Calculated properties

CaNiPN (space group P4/nmm), (100) face, 9.0 Å film
functional: PET-OMat-S (machine-learned potential)
surface energy per unit area: 1.18 J m-2